Relaxed structures from a DFT study of Mn substituting for Al at the Σ7 (321)[-111] symmetric tilt grain boundary in CsCl-type RuAl

They can include metastable forms and reference structures, such as a clean host or a free molecule. Learned potentials proposed many of the starting structures, and made any amorphous part.

A bicrystal and its third vector (Al89MnRu90, net moment 1.5 μB), relaxed in r2SCAN:
180
Lattice="8.6113 -6.4441 -0.0131 6.889 6.4441 -0.0027 -0.0248 0.0164 24.3949" pbc="T T T"
Ru 6.79 1.028 -0.008
Ru 11.958 1.027 -0.009
Ru 3.432 -1.051 1.208
Ru 8.597 -1.05 1.206
Ru 13.765 -1.048 1.19
Al 6.046 -1.089 1.298
Al 11.209 -1.089 1.278
Al 7.766 5.352 1.289
Ru 8.768 -5.148 2.084
Ru 5.322 1.297 2.081
Ru 10.489 1.296 2.081
Al 2.771 1.3 2.187
Al 7.937 1.296 2.191
Al 13.104 1.299 2.188
Ru 5.102 -2.89 2.707
Ru 10.269 -2.889 2.691
Ru 6.824 3.553 2.705
Al 7.692 -2.856 2.766
Al 4.247 3.587 2.759
Al 9.413 3.585 2.763
Ru 1.74 -0.554 3.623
Al 4.335 -0.56 3.643
Ru 6.905 -0.555 3.631
Al 9.5 -0.561 3.643
Ru 12.073 -0.556 3.609
Al 14.668 -0.56 3.624
Ru 6.966 -4.675 4.464
Al 9.559 -4.68 4.477
Ru 3.521 1.768 4.461
Al 6.111 1.759 4.492
Ru 8.686 1.767 4.465
Al 11.278 1.761 4.489
Ru 3.455 -2.396 5.184
Al 6.022 -2.401 5.167
Ru 8.624 -2.398 5.189
Al 11.189 -2.406 5.15
Ru 5.178 4.049 5.177
Al 7.746 4.041 5.162
Al 2.622 -0.095 6.008
Ru 5.201 -0.09 6.027
Al 7.789 -0.096 6.017
Ru 10.377 -0.095 6.005
Al 12.957 -0.094 5.996
Ru 6.935 6.355 6.012
Ru 10.409 -4.24 6.849
Ru 12.124 2.212 6.849
Al 7.834 -4.226 6.861
Al 4.384 2.217 6.853
Ru 6.953 2.215 6.856
Al 9.55 2.217 6.859
Ru 6.908 -1.952 7.584
Ru 12.083 -1.951 7.56
Al 4.321 -1.937 7.563
Al 9.49 -1.942 7.575
Al 6.054 4.516 7.552
Ru 8.641 4.504 7.575
Al 0.907 0.345 8.406
Ru 3.512 0.379 8.443
Al 6.079 0.354 8.404
Ru 8.663 0.365 8.401
Al 11.241 0.353 8.401
Ru 13.831 0.363 8.391
Al 6.16 -3.763 9.25
Al 7.883 2.695 9.243
Ru 8.728 -3.777 9.282
Al 11.327 -3.739 9.258
Ru 5.282 2.679 9.265
Ru 10.451 2.692 9.269
Al 2.54 -1.502 9.915
Al 7.718 -1.512 9.902
Al 12.878 -1.493 9.884
Ru 5.139 -1.496 9.972
Ru 10.317 -1.505 9.967
Ru 6.86 4.922 9.981
Al 7.838 -5.571 10.723
Al 9.593 0.888 10.718
Ru 1.864 0.9 10.795
Mn 4.424 0.886 10.781
Ru 7.023 0.897 10.77
Ru 12.187 0.901 10.789
Al 9.49 -3.378 11.836
Al 6.042 3.046 11.849
Al 11.219 3.057 11.834
Ru 6.909 -3.344 11.99
Ru 3.452 3.105 11.991
Ru 8.629 3.09 11.976
Al 6.112 -0.949 12.12
Al 11.269 -0.937 12.119
Al 7.826 5.48 12.133
Ru 3.503 -1.013 12.214
Ru 8.655 -0.989 12.193
Ru 13.816 -1.011 12.185
Ru 1.684 1.067 13.396
Ru 6.841 1.072 13.397
Ru 12.019 1.08 13.404
Al 7.678 -5.326 13.491
Al 4.233 1.132 13.477
Al 9.398 1.122 13.489
Ru 10.135 -1.254 14.264
Ru 4.963 -1.249 14.269
Ru 6.689 5.194 14.285
Al 2.341 -1.26 14.406
Al 7.519 -1.259 14.389
Al 12.682 -1.254 14.383
Al 11.192 -3.55 14.938
Ru 8.618 -3.517 14.895
Ru 5.17 2.933 14.898
Ru 10.335 2.927 14.898
Al 6.027 -3.549 14.957
Al 7.746 2.892 14.952
Al 0.78 0.606 15.839
Ru 3.374 0.596 15.818
Al 5.946 0.608 15.834
Ru 8.537 0.596 15.821
Al 11.111 0.603 15.837
Ru 13.707 0.597 15.825
Ru 11.921 -1.731 16.649
Al 4.164 -1.724 16.684
Ru 6.754 -1.729 16.657
Al 9.331 -1.722 16.684
Al 5.886 4.721 16.686
Ru 8.476 4.712 16.666
Al 7.702 -3.998 17.359
Ru 10.269 -4.008 17.366
Al 4.257 2.443 17.357
Ru 6.824 2.436 17.381
Al 9.424 2.443 17.357
Ru 11.99 2.435 17.38
Ru 8.514 -6.31 18.215
Al 2.49 0.134 18.208
Ru 5.07 0.132 18.209
Al 7.655 0.132 18.208
Ru 10.236 0.133 18.211
Al 12.821 0.132 18.21
Al 11.059 -2.177 19.043
Ru 3.322 -2.173 19.052
Al 5.893 -2.177 19.055
Ru 8.489 -2.173 19.052
Ru 5.044 4.27 19.051
Al 7.614 4.267 19.058
Ru 6.813 -4.456 19.772
Al 9.402 -4.466 19.752
Ru 3.368 1.989 19.771
Al 5.957 1.976 19.765
Ru 8.535 1.988 19.77
Al 11.124 1.978 19.765
Ru 1.618 -0.327 20.595
Al 4.209 -0.31 20.6
Ru 6.785 -0.328 20.596
Al 9.375 -0.311 20.6
Ru 11.951 -0.328 20.581
Al 14.542 -0.311 20.585
Al 7.567 -2.656 21.454
Ru 4.998 -2.642 21.471
Ru 10.164 -2.642 21.457
Al 4.123 3.787 21.454
Ru 6.721 3.801 21.47
Al 9.29 3.786 21.452
Al 2.567 1.539 22.097
Al 7.734 1.538 22.097
Al 12.901 1.54 22.097
Ru 8.576 -4.896 22.181
Ru 5.132 1.546 22.179
Ru 10.299 1.546 22.179
Al 5.874 -0.847 22.921
Al 11.041 -0.847 22.905
Al 7.596 5.598 22.916
Ru 3.261 -0.862 22.989
Ru 8.429 -0.861 22.989
Ru 13.595 -0.86 22.973
Al 4.216 -3.014 24.061
Al 9.384 -3.014 24.065
Al 5.939 3.433 24.06
Ru 6.803 -3.047 24.201
Ru 11.971 -3.048 24.19
Ru 8.526 3.395 24.2
Al 7.596 -5.443 24.33
Al 4.15 0.998 24.328
Al 9.317 0.999 24.328
Ru 1.6 1.041 24.386
